formula & space group & method & formation energy [eV/atom] \\
\hline
pyrochlore KOs$_{2}$O$_{6}$ & - & PBEsol & -1.27 \\
HgFeO$_{2}$ (mercury iron oxide) & P2$_{1}$/c, No. 14 & r2SCAN+U & -1.13 \\